Computed values

In the lab, Cu (Fm-3m) shows a mean surface energy of 1.725 J/m². Calculations on the (0001) 4H-Cu surface (6.3 Å slab) with DFT (PBE) yield a surface energy σ of 1.30 J/m2. Calculations on the (010) MgGeAs2 surface (#33) (12.6 Å slab) with SCAN (remark: doubtful: it includes the strain energy of another functional's geometry) yield a surface energy σ of 0.58 J/m2. With DFT (PBE), we obtain for the (10-10) YAl2N3 surface (#164) (5.4 Å slab) a surface energy σ of 2.58 J/m2. In the lab, SiO2 (quartz, P3121) shows a mean surface energy of 0.78 J/m² (powder). With PET-OMat-S (machine-learned potential), we obtain for the (0001) surface of α-quartz SiO2 (P3221) (9.1 Å film) a surface energy σ of 2.24 J/m2. With SevenNet-0 (machine-learned potential), we obtain for the (11-20) NiAl3 surface (#166) (5.6 Å slab) a surface energy σ of 1.20 J/m2. When NbC (Fm-3m) is measured, the mean surface energy is 2.35 J/m². With MEAM (force field), we obtain for the (001) rock-salt NbC surface (#225) (17.9 Å slab) a surface energy σ of 2.46 J/m2. Calculations on the (100) TlInBi2 surface (#51) (4.8 Å slab) with revPBE (remark: doubtful: it includes the strain energy of another functional's geometry) yield a surface energy σ of 0.10 J/m2. With DFT-LDA, we obtain for the (001) rock-salt LiCl surface (7.7 Å slab) (remark: doubtful: it includes the strain energy of another functional's geometry) a surface energy σ of 0.32 J/m2. Calculations on the (010) ordered In0.5Ga0.5N surface (#26) (17.5 Å slab) with PBE+D3 (remark: doubtful: it includes the strain energy of another functional's geometry) yield a surface energy σ of 1.70 J/m2. Calculations on the (11-20) surface of InAlO3 (R3m) (8.2 Å film) with MACE-MPA-0 (machine-learned potential) yield a surface energy σ of 1.12 J/m2. Calculations on the (10-10) surface of TiMoN2 (P-3m1) (7.3 Å film) with DFT-LDA yield a surface energy σ of 2.51 J/m2. With DFT-LDA, we obtain for the (0001) δ-Ni2Al3 surface (4.9 Å slab) a surface energy σ of 1.84 J/m2. Calculations on the (010) surface of WSiGe (Pmmn) (4.0 Å film) with DFT-LDA (remark: doubtful: it includes the strain energy of another functional's geometry) yield a surface energy σ of 2.18 J/m2. With DFT (PBEsol), we obtain for the (100) ordered Ta0.5Nb0.5Sb surface (#44) (9.2 Å slab) a surface energy σ of 1.98 J/m2. In experiments on ZrO2 (monoclinic, P21/c), the mean surface energy is 2.9 J/m² (surface enthalpy, hydrated surface, averaged over facets, calorimetry on nanoparticles). With DFT-LDA, we obtain for the (001) monoclinic ZrO2 surface (5.2 Å slab) a surface energy σ of 1.61 J/m2. Calculations on the (11-20) NiCdZnSn surface (#156) (6.3 Å slab) with DFT (PBE) (remark: doubtful: it includes the strain energy of another functional's geometry) yield a surface energy σ of 0.71 J/m2.